First-principles data

crystal, symmetry, case, theory, conduction band minimum below the vacuum level [eV]
orthorhombic In₂MnTeO₈, "Cmmm, no. 65", "(0 1 0) surface, 10.4 Å film", hybrid DFT (HSE06), 6.50
monoclinic YBiO₄, "P2/c, no. 13", "(0 0 1) surface, 8.2 Å film", DFT (LDA), 6.41
SrNiF₄, -, "slab cut parallel to the (010) plane, about 7 Å thick (on the ordered crystal's own axes), with Br for the outermost F", BEEF-vdW, 6.00
rhombohedral Na₂Li₂CaBi₂, "R3̄m, no. 166", "(112̄0) surface, 12.3 Å film", hybrid DFT (HSE06), 3.05
monoclinic In₂Ti₂O₇, "C2/m, no. 12", "(1 1 0) surface, 10.4 Å film", hybrid DFT (HSE06), 3.60
orthorhombic Li₄CuNCl₂, "Immm, no. 71", "(1 0 0) surface, 3.6 Å film", r²SCAN+D3(BJ), 2.63
tetragonal Ag₂HgGeSe₄, "I4̄2m, no. 121", "(1 0 0) surface, 5.9 Å film", r²SCAN+D3(BJ), 4.48
Fr4RbBr5, Immm, "(010) surface, 7.3 Å film", sX-LDA, 1.74